DFT results

tetragonal Ga5NiSc (space group P4/mmm) by MS2 -> formation energy -0.50 eV per atom
Ba4SSe3 (space group Pmmm) by PET-MAD-S 1.6+D3(BJ) (machine-learned potential) (remark: without LO-TO splitting) -> highest zone-center phonon 191 cm⁻¹
TiP-type zirconium monoarsenide, starting from the P63/mmc structure by SevenNet-0 (machine-learned potential) -> formation energy -1.14 eV per atom
tetragonal Ag3Zn4 (space group I4/mmm) by PET-OMat-S (machine-learned potential) (remark: without LO-TO splitting) -> highest zone-center phonon 165 cm⁻¹
tetragonal LiNa3Cs4Se4 (space group I-42m) by PBEsol -> bulk modulus 20 GPa
SrPtTe (space group I41md) by r²SCAN -> volume 27.0 Å³ per atom
hexagonal TiScN (space group P-6m2) by LDA -> formation energy -1.43 eV per atom
monoclinic LaSe2Cl2 (space group C2/m) by optPBE-vdW -> formation energy -1.67 eV per atom
NbRu3 (space group Pmm2) by r2SCAN+SOC -> volume 14.5 Å³ per atom
monoclinic niobium diselenide (space group C2/m) by optB86b-vdW -> density of states within about 0.4 eV of the Fermi level 0.548 states/eV per atom
orthorhombic VCa2O3 (space group Immm), ε_[010] = -0.8%, uniaxial by PBEsol+DMFT -> largest lasting moment of a d shell in the paramagnet 2.928 μB, largest instantaneous moment of a d shell 2.999 μB
monoclinic SnZn2Ge2O8 (space group C2/m) by r2SCAN+D3(BJ)-ATM -> electron effective mass 0.27 electron masses